Computed values

HfTaGe in I4/mmm, #139, Zr dopant on a Hf site, dopant: Zr, 25%; r2SCAN+SOC; density of states within about 0.4 eV of the Fermi level 0.445 states/eV per atom
TaW2Mo2 in R-3m, #166, Hf dopant on a W site, 1 out of 14; DFT (r2SCAN); density of states within about 0.4 eV of the Fermi level 0.424 states/eV per atom
PuRh3 in Pm-3m, #221, neutral Pu monovacancy, 32-atom simulation cell; DFT (LDA); density of states within about 0.4 eV of the Fermi level 2.000 states/eV per atom; spin polarisation near the Fermi level 58.70 %; net spin moment of the cell 21.54 μB; largest spin moment on one atom 3.781 μB
TaRhSi in Pnma, V substituting for Ta, 1 in 8; hybrid DFT (HSE06) (remark: doubtful: the average over energy may be far from the value at the Fermi level itself, and can even change the other way); density of states within about 0.4 eV of the Fermi level 0.210 states/eV per atom
TiMo3S8 in Pmm2, #25, neutral O interstitial, 24-atom simulation cell; HSE06+D3(BJ); density of states within about 0.4 eV of the Fermi level 0.143 states/eV per atom
TiW2Mn in F-43m, #216; DFT (r2SCAN); density of states within about 0.4 eV of the Fermi level 0.659 states/eV per atom
Mo2Ir5Pt in Amm2, #38, neutral antisite Pt on the Ir sublattice (site 3 of 3), 32-atom simulation cell; DFT (r2SCAN); density of states within about 0.4 eV of the Fermi level 0.738 states/eV per atom
ZrMoS2Te2 in Cm, #8, Ta dopant on a Zr site, dopant: Ta, 25%; r2SCAN+rVV10; density of states within about 0.4 eV of the Fermi level 0.574 states/eV per atom